Within optPBE-vdW, the (010) Ba₂AlSiP surface (#11) (slab thickness = 17.3 Å) is found to have an electron affinity of 2.91 eV.

A sheet of PoSbBr (P3m1) (1 layer) was studied in LDA (remark: doubtful), where its electron affinity equals 5.44 eV.

A sheet of InGa3Se4 (Cm) (1 layer) was studied in HISS (remark: doubtful), where its electron affinity equals 3.70 eV.

the (112̄0) CsSnBi surface (#186) (slab thickness = 9.2 Å) was studied in r²SCAN, where its electron affinity equals 2.85 eV.